| Formula | Space group | Case | Theory | Remark | Result |
|---|---|---|---|---|---|
| IrMo(110) surface | P4/mmm, No. 123 | 9.7 Å thick film | r2SCAN+D3(BJ)-ATM | - | surface energy σ 3.69 J m-2 |
| Ni7HfAs2(100) surface | I4/mmm, No. 139 | 7.4 Å thick film | r2SCAN+SOC | - | work function Φ 4.47 eV |
| AlGa3P3Sb | R3m, No. 160 | - | LDA | - | theoretical HOMO-LUMO gap 0.000 eV |
| ZrSn3S7Se | Pm | sheet, 1 layer | r2SCAN+D3(BJ) | - | theoretical energy band gap 0.69 eV |
| Hg3Cd2S3Se2(010) surface | Imm2, No. 44 | 8.5 Å thick film | HSE06 | - | ⟨dNN⟩ 2.516 Å; vertical distance between the film's topmost and bottommost nuclei 7.047 Å; minimum atomic pair distance r_min 2.480 Å |
| Mg2Mo3O8 | P63mc | Bi substituting for Mg (6-fold site), 1 in 4 | r2SCAN | doubtful: this method may have relaxed the cell to another structure than the given one | substitution energy 4.45 eV |
| M'-LuTaO4 | P2/c | - | MACE-MPA-0+D3(BJ) (machine-learned potential) | - | G_VRH 61.56 GPa; Hill Young's modulus EH 159.1 GPa; ν_VRH 0.292; longitudinal wave speed cL in a polycrystal 4.609 km s⁻¹; aggregate shear-wave velocity VS 2.499 km s⁻¹; θD from elastic constants 364.8 K |
| chalcopyrite CuBSe2 | I-42d | (110) surface, 7.4 Å film | HISS | - | theoretical energy band gap 2.65 eV |